We ran r2SCAN-D4//ωB97X-D3(BJ) on the pre-reaction complex of the gas-phase protolysis WO(CH$_{3}$O)$_{3}$Cl + CH$_{3}$OH → WO(CH$_{3}$O)$_{4}$ + HCl (multiplicity: singlet) (remark: not checked against measurements) and found that its relative enthalpy at 298 K (vs. separated reactants) is -60.9 kJ/mol. When the clean (2×2) adatom-reconstructed Si(111) surface, with rest atoms, after uptake of 2.6 Br atoms/nm² (lateral cell area of 1.53 nm²) is calculated with HSE06//r2SCAN+rVV10 (remark: r2SCAN+rVV10 missed its lab check on level shifts), the E$_{vac}$(modified) − E$_{vac}$(unmodified), each relative to the potential deep in the slab is 0.36 eV. When a P–N defect pair (P$_\text{N}$–N$_\text{i}$) in GaN (charge +1, C1 symmetry, local vibrational mode: the 3rd highest of 6 found about its light atoms) is calculated with r²SCAN (remark: may lie within the host's longitudinal optical band), the harmonic vibrational frequency is 760 cm⁻¹. We ran DD-PBE0 on HSE06 geometries on a C–O defect pair (CB–ON) in BN [No. 216] (charge +1, spin 1/2, about C3v symmetry, nucleus: N with 1 C at 1.44 Å and 3 B at 1.58 to 1.60 Å, 1.44 Å from the atom with the most spin, mean of 3 alike) and found that its ¹⁴N isotropic hyperfine coupling constant is -5.23 MHz, its axial part b of the ¹⁴N hyperfine interaction (A∥ = a$_{iso}$ + 2b) is 1.98 MHz, its e²Qq/h (¹⁴N) is 2.46 MHz and its Voronoi atomic spin population ρ is 0.018 electrons. When a Si dangling bond (backed by two Si and one Ge, a model of the Pb1 centre) with added F near the interface of SiO2 on Si0.75Ge0.25(001) strained to Si (1.0 Å into the Si0.75Ge0.25 from interface 1) is calculated with HISS (remark: one site in one model; the site was built around H, so may be tight; a lower structure may be missing; not checked against measurements), the passivation reaction energy relative to F$_{2}$ molecules, with the Fermi level at Si$_{0.75}$Ge$_{0.25}$ midgap (negative if exothermic) is -4.82 eV and the ΔE$_{r}$ of passivation by HF releasing 1/2 H$_{2}$ (ΔE$_{r}$ < 0 exothermic), E$_{F}$ = midgap of Si$_{0.75}$Ge$_{0.25}$ is -1.77 eV. When Co on the Sn site (CoSn) in rutile SnO$_{2}$ [No. 136] (charge -1, spin 2, about D2h symmetry, nucleus: Sn with 6 O at 2.06 to 2.07 Å, 5.86 Å from the atom with the most spin, mean of 4 alike) is calculated with r2SCAN on HSE06 geometries (remark: the isotropic part lacks core polarization), the isotropic ¹¹⁹Sn hyperfine coupling constant A$_{iso}$ is 1.90 MHz and the anisotropic ¹¹⁹Sn hyperfine coupling constant b (A∥ = a + 2b) is -0.15 MHz. When one bromine atom on free-standing monolayer hexagonal BN with a four-atom pore made by removing one N and its three neighbours is calculated with RPBE-D3(0) on r2SCAN+rVV10 geometries (remark: barely checked against measurements; bonds of the sheet break open), the ΔE relative to ½ Br$_{2}$, deepest site is -0.53 eV and the lowest-energy-site energy relative to adsorption on the pristine layer is -1.16 eV. When the reaction Hf(HCl)NCl3* → HfNCl3* + HCl* on Hf/N-terminated HfN(100) is calculated with harmonic transition-state theory on r2SCAN+rVV10//rev-vdW-DF2 (remark: the same calculation in rev-vdW-DF2 missed its lab check on barriers; freeing the products takes more than this barrier; only an estimate, as no saddle converged; a reactant or product has no intact minimum), the log10 of the forward rate coefficient in s⁻¹ at 200 °C is 8.5, the log10 of the forward rate coefficient in s⁻¹ at 300 °C is 9.2 and the log10 of the forward rate coefficient in s⁻¹ at 400 °C is 9.7. We ran r2SCAN+rVV10 on tetragonal (P42/nmc) ZrO2 (clamped to the polar phase's (011) plane at +3% biaxial strain, in its own lowest orientation) (remark: this method missed its lab check; the tetragonal cell is distorted, and is tetragonal only on average) and found that its total energy difference with respect to the Pca2_1 ferroelectric film is 30.3 meV per formula unit. When the aqueous cleavage of the Ga-As bond of Ga(OH)2(H2O)-AsH2 (a cluster model of GaAs) by HF (no further explicit waters, etchant at 1 mol/L, a path on which the metal first binds the new group) is calculated with LC-ωPBE-D3(BJ)/SMD//B3LYP-D4 (remark: this method missed its lab check; the metal has fewer neighbors than in many solids, so may react far more easily than its film; the metal may hold too few waters; ωB97M-V's barriers on metals are below measured ones), the overall free-energy barrier ΔG‡ (25 °C, largest climb from the reactants or any earlier minimum) is 72.3 kJ/mol and the log10 of the per-bond transition state theory rate in s⁻¹ at 25 °C in 1 M etchant is 0.1. We ran HISS on a vacant C site near the interface of SiO$_{2}$ on 4H-SiC(11-20) (4H-SiC side of interface 2, 0.8 Å deep, O_1Si_3 site) (remark: one site in one model; one charge is only metastable; the defect moves or rebonds away from this site; includes a wider rearrangement of the stack; the same calculation in HSE06 missed its lab check) and found that its position of the 0/-2 charge transition level relative to the valence-band maximum of 4H-SiC is 4.26 eV. We ran PBEsol on r2SCAN+rVV10 geometries on a polar Pca2_1 Hf$_{0.5}$Zr$_{0.5}$O$_{2}$(001) slab between the O faces of two RuO$_{2}$(100) electrodes shorted together (8 cation planes thick, ordered alloy, rutile RuO2 strained to fit the film, abrupt single-domain model, polarization counted from cubic fluorite, with 1/2 H added for each outermost cation at its top interface, polarized away from the top interface) (remark: not checked against measurements; an energy is sensitive to spin; the reference film became distorted at an interface; includes any change in the interface's reconstruction) and found that its H incorporation energy at the interface vs. the stoichiometric interface and H$_{2}$ at 0 K (uncorrected) is -1.31 eV per H added. We ran r2SCAN+rVV10 on the reaction CH3* → CH2* + H* (decomposition of an adsorbed fragment; the group's H moves to a surface P atom that is three or more bonds from its site, and its C atom bonds to a surface Ga atom that is two bonds from its site) at two bonded surface atoms (Ga-CH3 and P-H) on otherwise bare GaP(110) surface (periodic cell with a 1.25 nm² cross section) and found that its zero-point correction to the reaction barrier is -0.17 eV and its zero-point correction to the reaction energy is -0.08 eV. When O at an interstitial site (O$_\text{i}$) in Ti$_{3}$SiC$_{2}$ [No. 194] (other low-energy O position, 3 Si + 2 Ti coordination, distance to nearest ideal Si site 1.77 Å) is calculated with r²SCAN, the Bader charge on O is -1.70 e and the O Bader volume is 10.7 Å3. We ran LAK ΔSCF on r2SCAN geometries on an O atom (of a hydroxyl; neighbours In at 2.20 Å (which has 6 O), In at 2.20 Å (5 O), In at 2.48 Å (4 O); H at 0.967 Å; 0.97 Å from the defect) at interstitial H (charge -1; as a hydroxyl; nearest metals In at 2.5 Å, In at 2.5 Å, Zn at 2.9 Å, In at 2.9 Å and Zn at 3.0 Å) in amorphous 2:1:3 indium-gallium-zinc oxide (remark: a learned potential made the glass; metals trap two of the electrons, and in HSE06 such forms are almost never as stable as charge +1; includes a lasting rearrangement of the glass; without the cell's charged background, about 0.2 eV higher per unit of positive charge) and found that its oxygen 1s core-level binding energy minus its mean value in the film without defects is 1.58 eV. When a short-circuited CoSi$_{2}$(001)/Hf$_{0.5}$Zr$_{0.5}$O$_{2}$(001)/CoSi$_{2}$(001) capacitor with a ferroelectric Pca2_1 film and Si-terminated electrodes (8 cation planes thick, ordered alloy, fluorite-type CoSi2 strained to fit the film, abrupt single-domain model, polarization counted from cubic fluorite, with 1/2 O removed and 1/2 N added for each outermost cation at its top interface, polarized toward the top interface, planes counted from the interface that the polarization points away from) is calculated with r2SCAN+rVV10 (remark: not checked against measurements; the electrode is strained by up to 5.1%), the layer-resolved density of states at E$_{F}$ for cation layer 1 is 0.039 per eV per cation, the layer-resolved density of states at E$_{F}$ for cation layer 2 is 0.0041 per eV per cation, the layer-resolved density of states at E$_{F}$ for cation layer 3 is 0.00016 per eV per cation, the layer-resolved density of states at E$_{F}$ for cation layer 4 is 1.1e-05 per eV per cation, the layer-resolved density of states at E$_{F}$ for cation layer 5 is 2.1e-05 per eV per cation and the layer-resolved density of states at E$_{F}$ for cation layer 6 is 0.00024 per eV per cation.